Computed values

* triclinic Ag2SrBaO8 (P1, #1): r²SCAN (remark: doubtful) effective mass of electrons 1.54 m_e
* trigonal PbSr5Se6 (P-31m, #162): LDA (remark: doubtful) effective mass of electrons 0.70 m_e
* monoclinic C22H18N4O6S2 (P2_1/c, #14), +1.5% uniaxial strain along [100], other dimensions held: r2SCAN+D3(BJ) (remark: doubtful) effective mass of electrons 5.34 m_e
* tetragonal HgCu2SiSe4 (I-42m, #121): r²SCAN (remark: doubtful: the gap is so narrow that the bands may be inverted) effective mass of electrons 0.05 m_e
* cubic HfZrSr2O6 (Fm-3m, #225): PBEsol effective mass of electrons 0.48 m_e
* monoclinic GaNF (C2/m, #12): HSE06 effective mass of electrons 0.77 m_e
* BaP2O4H4 (Ccce), +1% uniaxial strain along [001], other dimensions held: r2SCAN+D3(BJ) effective mass of electrons 0.72 m_e
* monoclinic Pt2K4Te3Se (Cm, #8): GLLB-SC (remark: doubtful) effective mass of electrons 0.45 m_e
* CaBiS2Br (C2/m): PBEsol effective mass of electrons 0.36 m_e
* tetragonal InNaSe2 (I-42d, #122): HSE06 effective mass of electrons 0.24 m_e
* tetragonal tungsten bronze Nb5Li2K3O15 (P4/mbm, #127), +3% biaxial strain in the (110) plane, other dimensions held: r²SCAN effective mass of electrons 0.55 m_e
* cubic Sr2AlNbO6 (strontium aluminum niobate) (Fm-3m, #225), +2.25% biaxial strain in the (111) plane, other dimensions held: r2SCAN+rVV10 (remark: doubtful: the result may have an error that comes from the set-up or the analysis) effective mass of electrons 1.00 m_e